{"formula": "InGaZnO4 in the amorphous state", "case": "O atom (bonded to 1 In, 1 Ga and 1 Zn; 2.98 Å from the defect) at an O vacancy (charge 0; the missing O was bonded to 2 In, 1 Ga and 1 Zn; nearest metals Ga at 1.4 Å, In at 2.0 Å, Zn at 2.5 Å, In at 2.7 Å and Zn at 3.2 Å)", "xc": "r2SCAN meta-GGA", "remark": "such values missed their lab check; a learned potential made the glass", "quadrupole coupling C_Q of ¹⁷O [MHz]": 5.52, "field-gradient asymmetry η": 0.54}